DFT results

In2Al2PAs3 [P3m1], under biaxial strain of -1.2% in the (10-10) plane / r2SCAN / energy difference ΔE with respect to the unstrained lattice 3.156 meV atom⁻¹ / direction-averaged in-plane stress σip (positive for tension) -1.710 GPa
cubic BaZrO3 [Pm-3m], +3% shear strain between [110] and [001] / r2SCAN / energy difference ΔE with respect to the unstrained lattice 3.801 meV atom⁻¹ / tangential stress 2.731 GPa
LaLuV2O8 [I-4m2], +1% biaxial strain in the (001) plane, other dimensions held / PBEsol / energy difference ΔE with respect to the unstrained lattice 2.221 meV atom⁻¹ / direction-averaged in-plane stress σip (positive for tension) 2.496 GPa
CsInBr2 [R-3m], under biaxial strain of +0.75% in the (0001) plane / rev-vdW-DF2 / energy difference ΔE with respect to the unstrained lattice 0.214 meV atom⁻¹ / direction-averaged in-plane stress σip (positive for tension) 0.092 GPa
wolframite-type ScTaO4, ε_[010] = -3%, uniaxial / PBEsol / energy difference ΔE with respect to the unstrained lattice 5.487 meV atom⁻¹ / σ_uniaxial (tensile > 0) -5.067 GPa
Zn4OTe3 [P-43m], under biaxial strain of +3% in the (001) plane / vdW-DF3-opt2 / energy difference ΔE with respect to the unstrained lattice 7.944 meV atom⁻¹ / direction-averaged in-plane stress σip (positive for tension) 1.884 GPa
Mg2SiO4 [Fd-3m], +3% (110) biaxial strain, out-of-plane dimension fixed / rigid-ion Morse (force field) / energy difference ΔE with respect to the unstrained lattice 21.39 meV atom⁻¹ / direction-averaged in-plane stress σip (positive for tension) 10.92 GPa
Mg2LaZn2 [I4/mmm], under biaxial strain of -3% in the (110) plane / SevenNet-l3i5 (machine-learned potential) / energy difference ΔE with respect to the unstrained lattice 10.19 meV atom⁻¹ / direction-averaged in-plane stress σip (positive for tension) -2.372 GPa
Janus SnSSe [P3m1], +3% [11-20] uniaxial strain, lateral dimensions fixed / r2SCAN+D3(BJ) / energy difference ΔE with respect to the unstrained lattice 7.632 meV atom⁻¹ / σ_uniaxial (tensile > 0) 3.248 GPa
Al2SSe2 [Cc], under biaxial strain of +1% in the (010) plane / PBEsol / energy difference ΔE with respect to the unstrained lattice 0.992 meV atom⁻¹ / direction-averaged in-plane stress σip (positive for tension) 0.663 GPa
MgGeP2 [I-42d], +1.6% uniaxial strain along [001] / r2SCAN+D3(BJ) / energy difference ΔE with respect to the unstrained lattice 0.772 meV atom⁻¹ / σ_uniaxial (tensile > 0) 0.731 GPa
β-NaS, +3% (0001) biaxial strain, out-of-plane dimension fixed / PET-OMat-S (machine-learned potential) / energy difference ΔE with respect to the unstrained lattice 8.838 meV atom⁻¹ / direction-averaged in-plane stress σip (positive for tension) 1.943 GPa
K2HfTeO6 [Fm-3m], +2.4% [001] uniaxial strain, lateral dimensions fixed / r2SCAN / energy difference ΔE with respect to the unstrained lattice 8.156 meV atom⁻¹ / σ_uniaxial (tensile > 0) 8.095 GPa
ordered Cd0.4Zn0.6O [Cm], ε_[100] = +1.2%, uniaxial / PBEsol / energy difference ΔE with respect to the unstrained lattice 0.686 meV atom⁻¹ / σ_uniaxial (tensile > 0) 1.393 GPa
wurtz-stannite Ag2CdSiS4, +1.6% (010) biaxial strain, out-of-plane dimension fixed / PBEsol+D3 / energy difference ΔE with respect to the unstrained lattice 5.134 meV atom⁻¹ / direction-averaged in-plane stress σip (positive for tension) 2.346 GPa
Rb2MgGeTe4 [I-42m], +0.8% biaxial strain in the (100) plane / r2SCAN / energy difference ΔE with respect to the unstrained lattice 0.601 meV atom⁻¹ / direction-averaged in-plane stress σip (positive for tension) 0.332 GPa